Calculated properties

The (112̄0) facet of Mo₂Zr₂C₃ in R3m, rhombohedral (4.7 Å thin film) was studied in HSE (remark: doubtful: it includes the strain energy of another functional's geometry), where its surface energy equals 2.5 J m⁻².